Computed values

SNF3 (Pnma) by SevenNet-0+D3(BJ) (machine-learned potential) → formation energy from the elements -0.87 eV/atom
LaPtBiO (P4/nmm) by HSE06 (remark: doubtful: it includes the strain energy of another functional's geometry) → formation energy from the elements -1.79 eV/atom
Sc3Ag2Hg (P4/mmm) by PBEsol → formation energy from the elements -0.39 eV/atom
Nb4GaC2P (P-6m2) by PBEsol → formation energy from the elements -0.76 eV/atom
PtTa2Te6 (P-1) by HSE06+D3(BJ) (remark: doubtful: it includes the strain energy of another functional's geometry) → formation energy from the elements -0.39 eV/atom
V3Mn2Al (P4/mmm) by SOGGA (remark: doubtful: it includes the strain energy of another functional's geometry) → formation energy from the elements -0.23 eV/atom
TaIrCo6 (P4/mmm) by TM (remark: doubtful) → formation energy from the elements -0.03 eV/atom
IrPt4Al5 (P4/mmm) by PBEsol → formation energy from the elements -0.93 eV/atom
CuCdF5 (C2/m) by SevenNet-0 (machine-learned potential) → formation energy from the elements -1.66 eV/atom
Co3Mn2Al2Ni (P-4m2) by PBEsol → formation energy from the elements -0.37 eV/atom
La3Sb2Te (P6_3/mmc) by PBEsol → formation energy from the elements -1.38 eV/atom
RhAl2 (I4/mmm) by r2SCAN → formation energy from the elements -0.84 eV/atom
Ni2CoAl5 (Imm2) by AM05 (remark: doubtful: it includes the strain energy of another functional's geometry) → formation energy from the elements -0.38 eV/atom
Nb6AgPd3 (Amm2) by PET-OMat-S (machine-learned potential) → formation energy from the elements -0.16 eV/atom
Rb2Li2ZrS4 (C222) by HSE06 → formation energy from the elements -1.51 eV/atom
FeIn2SnO6 (R3) by PBEsol → formation energy from the elements -1.47 eV/atom
RaMn2Bi2 (I4/mmm) by PBEsol (remark: not the ground state) → formation energy from the elements -0.01 eV/atom
MgMn2Hg2Te5 (Imm2) by PBEsol → formation energy from the elements -0.18 eV/atom
1T-TaSe2 (P-3m1) by RPA@r2SCAN → formation energy from the elements -0.87 eV/atom
NaCuMnTeSe (P3m1) by PBEsol → formation energy from the elements -0.38 eV/atom
BaAgCl6 (C2/m) by HSE06 (remark: doubtful: it includes the strain energy of another functional's geometry) → formation energy from the elements -0.93 eV/atom
Ti3PO2 (P-3m1) by PBEsol → formation energy from the elements -1.94 eV/atom
Ta8N (P4_2/mnm) by optB88-vdW (remark: doubtful: it includes the strain energy of another functional's geometry) → formation energy from the elements -0.35 eV/atom
K2Pb2AsP (R3m) by SevenNet-l3i5 (machine-learned potential) → formation energy from the elements -0.36 eV/atom
HfSnPt3Se10 (P3m1) by MS-PBEl (remark: doubtful: it includes the strain energy of another functional's geometry) → formation energy from the elements -0.53 eV/atom
Pt4Cu3Al (I4/mmm) by MACE-MPA-0 (machine-learned potential) → formation energy from the elements -0.45 eV/atom
MgCd5S6 (C222) by r2SCAN → formation energy from the elements -0.94 eV/atom
MgMn2Zn3S2Se4 (Cm) by r2SCAN → formation energy from the elements -1.02 eV/atom
ZnS (P3m1) by r2SCAN → formation energy from the elements -1.00 eV/atom [lab value: ZnS (phase not stated): formation enthalpy -202.9 kJ/mol (298 K)]
Pb2STe (R-3m), R-3m ordering, 38% unlike pairs by PET-OMAD-S (machine-learned potential) → formation energy from the elements -0.44 eV/atom
Ag9Zn (P4/m) by SevenNet-0 (machine-learned potential) → formation energy from the elements -0.01 eV/atom
C10H8ClN3 (P-1) by LDA → formation energy from the elements -0.10 eV/atom